r²SCAN gives B1 Fe2 Ga2 La1 (space group P4/mmm, no. 123) a R at λ = 450 nm of 44 %, a R at λ = 550 nm of 48 %, a R at λ = 633 nm of 49 % and a R at λ = 650 nm of 50 %.